With a mean-field microkinetic model on rev-vdW-DF2 (worse than guessing on published processes), we obtain for thermal ALD of NiSi on Ni/Si-terminated NiSi(111) from Ni(CO)4, then SiH4, then H2 (doses: 10 Pa for 2 s then 100 Pa for 10 s then 100 Pa for 10 s, with 5 s purges) (remark: this model missed its lab check; growth from the precursor alone may be false; the model has no sink for the precursor's carbon, so any that stays limits growth; no growth of NiSi, with solid C favoured; that may be false, as this functional puts deposition too far uphill) a net Ni GPC at 100 °C of 0.00 atoms/nm² and a net Si GPC at 100 °C of 0.00 atoms/nm².